First-principles data

InNaO (P4/mmm), +0.5% biaxial strain in the (001) plane / DFT (r2SCAN) / density of states N(E) averaged over approximately EF ± 0.2 eV: 0.198 states/eV per atom
2H-gold, +0.5% biaxial strain in the (11-20) plane / optB88-vdW (remark: doubtful) / density of states N(E) averaged over approximately EF ± 0.2 eV: 0.294 states/eV per atom
ordered Hf0.5Ti0.5NbSi2 (R3m) / DFT (r2SCAN) / density of states N(E) averaged over approximately EF ± 0.2 eV: 0.569 states/eV per atom
Sc2AgGeN4 (P-6m2) / DFT-LDA (remark: doubtful) / density of states N(E) averaged over approximately EF ± 0.2 eV: 0.208 states/eV per atom
TiNbGe2Si2 (F222), -1% uniaxial strain along [010] / DFT (PBE) / density of states N(E) averaged over approximately EF ± 0.2 eV: 0.287 states/eV per atom / strain-induced change in total energy: 1.310 meV per atom / uniaxial stress σ (positive in tension): -2.771 GPa
C15b HfNi5, -1.5% uniaxial strain along [110] / DFT (PBE) / density of states N(E) averaged over approximately EF ± 0.2 eV: 1.126 states/eV per atom / strain-induced change in total energy: 2.261 meV per atom / uniaxial stress σ (positive in tension): -3.718 GPa
AgTa2S4, 2D sheet / DFT (PBE) / density of states N(E) averaged over approximately EF ± 0.2 eV: 0.325 states/eV per atom
CoNiB (Fmmm) / WC / density of states N(E) averaged over approximately EF ± 0.2 eV: 0.872 states/eV per atom / maximum local spin moment: 0.000 μ_B
CSiGe (Cm) / DFT (PBE) / density of states N(E) averaged over approximately EF ± 0.2 eV: 0.156 states/eV per atom
SnWSeTe3 (P3m1) / r2SCAN+rVV10 / density of states N(E) averaged over approximately EF ± 0.2 eV: 0.364 states/eV per atom
NiAs-type MoN (P63/mmc), +2.25% biaxial strain in the (10-10) plane / vdW-DF-cx / density of states N(E) averaged over approximately EF ± 0.2 eV: 0.526 states/eV per atom / mean Fermi velocity ⟨vF⟩: 6.392 10⁵ m/s
TiCrCo2Sb2 (R3m), +1.5% uniaxial strain along [11-20] / vdW-DF / density of states N(E) averaged over approximately EF ± 0.2 eV: 0.520 states/eV per atom / spin polarization around the Fermi energy: 99.72 % / maximum local spin moment: 2.474 μ_B
BiSbO2Te2 (Cmmm) / DFT (PBE) / density of states N(E) averaged over approximately EF ± 0.2 eV: 0.362 states/eV per atom
Mn2OTe (P-6m2) / DFT (PBE) (remark: doubtful) / density of states N(E) averaged over approximately EF ± 0.2 eV: 0.325 states/eV per atom
L12 Ni3Pt (Pm-3m) / vdW-DF2 / density of states N(E) averaged over approximately EF ± 0.2 eV: 1.727 states/eV per atom / spin polarization around the Fermi energy: -76.48 % / Voigt–Reuss–Hill shear modulus: 64.55 GPa / isotropic Young's modulus in the Voigt–Reuss–Hill (VRH) scheme: 170.5 GPa / c11: 209.2 GPa / c12: 133.3 GPa
SbAlP2 (P-4m2) / r2SCAN+D3(BJ) / density of states N(E) averaged over approximately EF ± 0.2 eV: 0.340 states/eV per atom / mean Fermi velocity ⟨vF⟩: 5.253 10⁵ m/s
Ti2PBr (P-6m2), +2% biaxial strain in the (0001) plane / MS2 / density of states N(E) averaged over approximately EF ± 0.2 eV: 0.738 states/eV per atom / mean Fermi velocity ⟨vF⟩: 2.081 10⁵ m/s
Ba2PbSnO6 (P4/mmm) / DFT-LDA (remark: doubtful) / density of states N(E) averaged over approximately EF ± 0.2 eV: 0.051 states/eV per atom
TaHf2 (Fd-3m) / DFT (r2SCAN) / density of states N(E) averaged over approximately EF ± 0.2 eV: 2.048 states/eV per atom
BaNb3O6 (R3m), +0.5% uniaxial strain along [0001] / DFT (PBEsol) / density of states N(E) averaged over approximately EF ± 0.2 eV: 0.357 states/eV per atom / strain-induced change in total energy: 0.386 meV per atom / uniaxial stress σ (positive in tension): 1.786 GPa
Ti2CrN3 (Immm) / optB86b-vdW / density of states N(E) averaged over approximately EF ± 0.2 eV: 0.373 states/eV per atom / spin polarization around the Fermi energy: -21.93 % / maximum local spin moment: 2.044 μ_B
B2 CuZn / DFT (PBEsol) / density of states N(E) averaged over approximately EF ± 0.2 eV: 0.245 states/eV per atom
NiPdGe2 (Pmn21) / DFT-LDA / density of states N(E) averaged over approximately EF ± 0.2 eV: 0.292 states/eV per atom
In3O4Br (P4/mmm) / DFT (PBEsol) (remark: doubtful) / density of states N(E) averaged over approximately EF ± 0.2 eV: 0.030 states/eV per atom
WNbTe4, 2D sheet, +2% biaxial strain in its plane / DFT (r2SCAN) / density of states N(E) averaged over approximately EF ± 0.2 eV: 0.484 states/eV per atom / mean normal membrane stress (tension positive): 1.649 N/m
NiAuSn8 (C222), -1% biaxial strain in the (001) plane / DFT (r2SCAN) / density of states N(E) averaged over approximately EF ± 0.2 eV: 0.358 states/eV per atom / strain-induced change in total energy: 2.247 meV per atom / mean in-plane stress σ∥ (positive = tensile): -1.512 GPa
ThIrAl (P-62m) / DFT (r2SCAN) / density of states N(E) averaged over approximately EF ± 0.2 eV: 0.534 states/eV per atom
Pb2CGe (Cm) / revPBE+D3(BJ) / density of states N(E) averaged over approximately EF ± 0.2 eV: 0.164 states/eV per atom
TiGe (P63/mmc), started as NiAs type / WC (remark: doubtful) / density of states N(E) averaged over approximately EF ± 0.2 eV: 0.464 states/eV per atom
RuVO4 (Cmmm), +1% biaxial strain in the (001) plane, other dimensions held / PBEsol+U / density of states N(E) averaged over approximately EF ± 0.2 eV: 0.567 states/eV per atom / strain-induced change in total energy: 3.283 meV per atom / mean in-plane stress σ∥ (positive = tensile): 6.058 GPa
Ti2NbGe6 (C222), -3% biaxial strain in the (010) plane, other dimensions held / TPSS / density of states N(E) averaged over approximately EF ± 0.2 eV: 0.319 states/eV per atom / strain-induced change in total energy: 36.25 meV per atom / mean in-plane stress σ∥ (positive = tensile): -12.85 GPa
TaVC2 (P4/mmm), on the lattice of TaNbC2 / DFT (PBEsol) / density of states N(E) averaged over approximately EF ± 0.2 eV: 0.582 states/eV per atom / mean Fermi velocity ⟨vF⟩: 4.658 10⁵ m/s